compound; space group; method; remark; net magnetic moment μ [μ_B/atom]
FeInReO6; P-421m; r2SCAN; -; 0.0
CoFeSiTi2; R3m; r2SCAN; -; 0.0
H2Si3CO5; Cm; r2SCAN+rVV10; -; 0.0
BiTa2V; P42/mmc; r2SCAN+rVV10; -; 0.0
Cu4O5W; P42/mcm; r2SCAN; -; 0.0
CuGeSc; F-43m; r2SCAN; -; 0.0
CrO8Th4; P-4; r2SCAN; -; 0.0
BaY2Mg2C3; I4/mmm; r2SCAN; -; 0.0
Ag2FeMg; Pmma; r2SCAN; the magnetic order is undecided; 0.0
MnPdPt; I4/mmm; r2SCAN; -; 0.8
HfMg4N4; Pnnm; r2SCAN; -; 0.0
P2Pt; C2/c; r2SCAN+rVV10; -; 0.0
Mg5S2Se3; I4/mmm; r2SCAN+rVV10; -; 0.0
orthorhombic GdO3Sc; -; r2SCAN; -; 0.0
CuFeTe4Zn2; I-42m; r2SCAN+rVV10; -; 0.0
NbO5P; C2221; r2SCAN; -; 0.0